DFT results

| Crystal | Space group | System | Functional | Remark | Substitution energy E_sub [eV] |
|---|---|---|---|---|---|
| Fe8Mo3Nb | P3m1 | Mn replacing Fe (Mn_Fe) (site 4 of 4), 1 in 24 | HSE06 hybrid DFT | doubtful: it includes the strain energy of another functional's geometry | 1.17 |
| CuSbS2 | P-1 | Co substituting for Cu (2-fold site), 1 in 8 | HSE06 hybrid DFT | doubtful: it includes the strain energy of another functional's geometry | 1.13 |
| InHg2AgS4 | Cm | Al replacing Hg (Al_Hg) (site 1 of 2), 1 in 8 | HSE06 hybrid DFT | - | -1.34 |
| KAgF6 | R-3m | Cd substituting for Ag, 1 in 4 | DFT-LDA | doubtful: it includes the strain energy of another functional's geometry | -0.01 |
| Heusler AlAu2Sc | - | Cd replacing Al (Cd_Al), 1 in 8 | HSE06 hybrid DFT | doubtful: it includes the strain energy of another functional's geometry | 0.39 |
| Ca2Ir4NiP3 | P-4m2 | Cu substituting for Ir (site 3 of 3), 1 in 12 | r2SCAN+SOC | doubtful: it includes the strain energy of another functional's geometry | 0.51 |
| V2Ta Laves phase | Fd-3m | In replacing vanadium (In_V), 1 in 16 | r2SCAN+SOC | - | 0.56 |
| ordered In0.25Ga0.75P0.75Sb0.25 | Pm | Si replacing In (Si_In), 1 in 4 | PET-OMat-S (machine-learned potential) | - | 0.24 |
| NiPdK2H6 | P-3m1 | Al replacing Ni (Al_Ni), 1 in 6 | r2SCAN meta-GGA | - | 0.52 |
| Co5Hf | F-43m | Cu replacing Co (Cu_Co) (16-fold site), 1 in 20 | GGA-PBEsol | - | 0.06 |
| A15 Nb3Ge | - | Li replacing Ge (Li_Ge), 1 in 8 | DFT-LDA | doubtful: it includes the strain energy of another functional's geometry | 2.93 |
| AlIn2As3 | P63mc | Sn replacing In (Sn_In) (site 1 of 2), 1 in 16 | r2SCAN+D3(BJ) | doubtful | 1.21 |
| BC8 Si | - | Ti substitutional (Ti_Si), 1 in 64 | DFT-LDA | doubtful: it includes the strain energy of another functional's geometry | 0.79 |
| TiAg4 | C2/m | W substituting for Ti, 1 in 6 | r2SCAN meta-GGA | - | 3.46 |
| stannite-type CdCu2GeTe4 | - | Cr replacing Cu (Cr_Cu), 1 in 8 | r2SCAN meta-GGA | - | 0.38 |
| Ca3SiO | Imma | C replacing Si (C_Si), 1 in 6 | GGA-PBEsol | - | 3.43 |
| CuPt6W | P4/mmm | Ni replacing Cu (Ni_Cu), 1 in 4 | r2SCAN meta-GGA | - | 0.25 |
| Pd2CaPAs | I4mm | Si replacing As (Si_As), 1 in 9 | HSE06 hybrid DFT | doubtful: it includes the strain energy of another functional's geometry | -0.25 |
| NiTe | R3m | P replacing Te (P_Te), 1 in 15 | r2SCAN+SOC | doubtful: it includes the strain energy of another functional's geometry | 0.04 |
| Ag5Pt3 | R-3m | Au replacing Ag (Au_Ag) (site 1 of 3), 1 in 20 | PET-OMat-S (machine-learned potential) | - | -0.06 |
| BiSnBa2O6 | Fm-3m | As replacing Sn (As_Sn), 1 in 4 | GGA-PBEsol | doubtful | 0.80 |
| Sr2PtCu3Ge4 | C222 | Al substituting for Ge (site 3 of 3), 1 in 12 | SOGGA | doubtful: it includes the strain energy of another functional's geometry | 0.34 |
| ordered Sn0.375Si0.625 | P-4m2 | Ga replacing Sn (Ga_Sn) (site 2 of 2), 1 in 12 | optB88-vdW | doubtful: it includes the strain energy of another functional's geometry | -0.11 |
| Hf5Ge3 | P63/mcm | W replacing Ge (W_Ge), 1 in 12 | r2SCAN meta-GGA | doubtful | 2.83 |